## Pd<sub>3</sub>Cu<sub>2</sub>Ge (space group Cmmm)
PBEsol results
calculated density: 10.69 g cm⁻³
average nearest-neighbor distance ⟨d<sub>NN</sub>⟩: 2.584 Å
unit-cell parameter a: 3.997 Å
unit-cell edge length b: 11.71 Å
unit-cell parameter c: 3.445 Å
⟨d<sub>NN</sub>⟩ (Pd site, 12-fold coordination): 2.679 Å

## In<sub>5</sub>As<sub>4</sub>Sb (space group I-4m2)
PET-OMat-S (machine-learned potential) results
second-order elastic constant C<sub>44</sub>: 31.10 GPa
Poisson's ratio (Hill): 0.283
empirical Vickers hardness estimate: 3.484 GPa
polycrystalline longitudinal sound velocity: 3.780 km/s
aggregate shear-wave velocity V<sub>S</sub>: 2.080 km/s
Debye temperature derived from elastic moduli: 219.7 K